First-principles data

tetragonal CaCoGe₂Ni (I4̄m2), neutral vacancy on the cobalt sublattice, periodic cell with 25 atoms; GGA-PBEsol; DOS near EF (about ±0.4 eV) 0.625 states/eV per atom; near-EF spin polarization 0.92 %; total magnetization of the cell 0.753 μ_B; largest atomic spin magnetic moment 0.157 μ_B
cubic Cu₅Sc (F4̄3m), neutral vacancy on the scandium sublattice, periodic cell with 48 atoms; GGA-PBEsol; DOS near EF (about ±0.4 eV) 0.530 states/eV per atom
Pd9AgZn2 (P4/mmm), neutral Zn vacancy, 48-atom cell; vdW-DF2; DOS near EF (about ±0.4 eV) 0.881 states/eV per atom
β-AuTi₃ (Pm3̄n); N12; DOS near EF (about ±0.4 eV) 1.175 states/eV per atom
HfV3N4 (Pm-3m); r2SCAN+D3(BJ); DOS near EF (about ±0.4 eV) 0.828 states/eV per atom
hexagonal B₄ScY (P6/mmm), neutral yttrium-on-scandium antisite, periodic cell with 24 atoms; GGA-PBEsol; DOS near EF (about ±0.4 eV) 0.323 states/eV per atom
Y2Ni2Cu3 (C2/m), neutral Cu-on-Y antisite, 28-atom cell; HSE06; DOS near EF (about ±0.4 eV) 0.384 states/eV per atom
hexagonal AuPt (P6₃/mmc); vdW-DF3-opt2; DOS near EF (about ±0.4 eV) 0.704 states/eV per atom
Co₇Ta₆ μ phase; r²SCAN; DOS near EF (about ±0.4 eV) 1.097 states/eV per atom
tetragonal Ta₈W (I4/mmm), neutral vacancy on the tantalum sublattice (8-fold site), periodic cell with 27 atoms; GGA-PBEsol; DOS near EF (about ±0.4 eV) 1.166 states/eV per atom
hexagonal Co₄Cu₉Ru (P6̄m2), rhodium replacing cobalt (site 1 of 2), 25% Rh-doped; LDA; DOS near EF (about ±0.4 eV) 0.904 states/eV per atom; near-EF spin polarization -35.64 %; total magnetization of the cell 4.287 μ_B; largest atomic spin magnetic moment 1.426 μ_B
monoclinic ordered Sn₀.₅Si₃.₅C (Cm); rSCAN; DOS near EF (about ±0.4 eV) 0.054 states/eV per atom
cubic LaNi₄Sc (F4̄3m), zirconium replacing scandium, 1 in every 4 substituted; GGA-PBEsol; DOS near EF (about ±0.4 eV) 0.727 states/eV per atom
orthorhombic GeNi₂SbZr₂ (Fdd2), tantalum replacing zirconium, 1 in every 8 substituted; GGA-PBEsol; DOS near EF (about ±0.4 eV) 0.466 states/eV per atom
trigonal Ge₇MnTi₉ (P3̄1m), well-separated dopants; HSEsol; DOS near EF (about ±0.4 eV) 0.443 states/eV per atom; near-EF spin polarization -4.55 %; total magnetization of the cell 5.43 μ_B; largest atomic spin magnetic moment 3.838 μ_B
CaNbSi2O7 (C2), neutral F interstitial, 33-atom cell; r²SCAN; DOS near EF (about ±0.4 eV) 0.480 states/eV per atom